Calculated properties

Q: What does PET-MAD-S 1.6 (machine-learned potential) give for trigonal Ba3TiSn2O9 [P-3m1, trigonal]?
A: The elastic tensor component C44 is 105.5 GPa, the Poisson's ratio νH in the Hill approximation is 0.226, the speed of sound (longitudinal, polycrystalline) is 6.663 km s⁻¹, the S-wave velocity of the polycrystalline material is 3.966 km s⁻¹ and the θD from the mean sound velocity is 547.0 K.

Task: estimate the PET-OMAD-S (machine-learned potential) result for BaPdZn3 [I4mm].
Answer: elastic tensor component C44 25.26 GPa, Poisson's ratio νH in the Hill approximation 0.354, speed of sound (longitudinal, polycrystalline) 3.360 km s⁻¹, S-wave velocity of the polycrystalline material 1.596 km s⁻¹ and θD from the mean sound velocity 194.3 K

Q: What does SevenNet-0 (machine-learned potential) give for tetragonal Hf4PtCu [P4/mmm, tetragonal]?
A: The elastic tensor component C44 is 26.76 GPa, the Poisson's ratio νH in the Hill approximation is 0.412, the speed of sound (longitudinal, polycrystalline) is 3.506 km s⁻¹, the S-wave velocity of the polycrystalline material is 1.353 km s⁻¹ and the θD from the mean sound velocity is 170.2 K.

Task: estimate the PET-OMAD-S (machine-learned potential) result for Ta3TiV2N6 [P-6].
Answer: elastic tensor component C44 175.9 GPa, Poisson's ratio νH in the Hill approximation 0.254, speed of sound (longitudinal, polycrystalline) 6.868 km s⁻¹, S-wave velocity of the polycrystalline material 3.947 km s⁻¹ and θD from the mean sound velocity 599.8 K

Task: estimate the PET-OMAD-S (machine-learned potential) result for tetragonal BaRhAl6 [P4/mmm, tetragonal].
Answer: elastic tensor component C44 43.60 GPa, Poisson's ratio νH in the Hill approximation 0.265, speed of sound (longitudinal, polycrystalline) 5.421 km s⁻¹, S-wave velocity of the polycrystalline material 3.064 km s⁻¹ and θD from the mean sound velocity 373.1 K

Task: estimate the Stillinger-Weber (force field) result for Cd6SeTe5 [P-4m2].
Answer: elastic tensor component C44 24.97 GPa, Poisson's ratio νH in the Hill approximation 0.293, speed of sound (longitudinal, polycrystalline) 3.520 km s⁻¹, S-wave velocity of the polycrystalline material 1.904 km s⁻¹ and θD from the mean sound velocity 197.5 K

Q: What does PET-OMAD-S (machine-learned potential) give for rhombohedral CsK2InCl6 [R-3, rhombohedral]?
A: The elastic tensor component C44 is 5.55 GPa, the highest zone-center phonon frequency of the computed cell is 261.8 1/cm, the alloy formation enthalpy from the R-3 parent compounds K3InCl6 and Cs3InCl6 is 9.621 meV per atom, the Poisson's ratio νH in the Hill approximation is 0.336, the speed of sound (longitudinal, polycrystalline) is 2.896 km s⁻¹ and the S-wave velocity of the polycrystalline material is 1.439 km s⁻¹.

Q: What does MACE-MPA-0 (machine-learned potential) give for hexagonal Hf4ZnC2P [P-6m2, hexagonal]?
A: The elastic tensor component C44 is 90.81 GPa, the Poisson's ratio νH in the Hill approximation is 0.230, the speed of sound (longitudinal, polycrystalline) is 4.642 km s⁻¹, the S-wave velocity of the polycrystalline material is 2.750 km s⁻¹ and the θD from the mean sound velocity is 361.3 K.

Task: estimate the PET-OMat-S (machine-learned potential) result for tetragonal LaCu2P2 [I4/mmm, tetragonal].
Answer: elastic tensor component C44 30.22 GPa, Poisson's ratio νH in the Hill approximation 0.311, speed of sound (longitudinal, polycrystalline) 4.830 km s⁻¹, S-wave velocity of the polycrystalline material 2.531 km s⁻¹ and θD from the mean sound velocity 327.6 K

Q: What does PET-OMAD-S (machine-learned potential) give for tetragonal In5Ga2N7 [I-4m2, tetragonal]?
A: The elastic tensor component C44 is 82.68 GPa, the Poisson's ratio νH in the Hill approximation is 0.319, the Vickers hardness HV from an empirical formula is 8.838 GPa, the speed of sound (longitudinal, polycrystalline) is 5.708 km s⁻¹, the S-wave velocity of the polycrystalline material is 2.944 km s⁻¹ and the θD from the mean sound velocity is 404.8 K.

Task: estimate the PET-OMat-S+D3(BJ) (machine-learned potential) result for trigonal NaLi2YP2 [P-3m1, trigonal].
Answer: elastic tensor component C44 58.05 GPa, Poisson's ratio νH in the Hill approximation 0.145, speed of sound (longitudinal, polycrystalline) 6.360 km s⁻¹, S-wave velocity of the polycrystalline material 4.098 km s⁻¹ and θD from the mean sound velocity 525.2 K

Task: estimate the PET-OMat-S (machine-learned potential) result for tetragonal CaHgZn2Te4 [I-4, tetragonal].
Answer: elastic tensor component C44 14.54 GPa, Poisson's ratio νH in the Hill approximation 0.354, speed of sound (longitudinal, polycrystalline) 3.050 km s⁻¹, S-wave velocity of the polycrystalline material 1.448 km s⁻¹ and θD from the mean sound velocity 148.5 K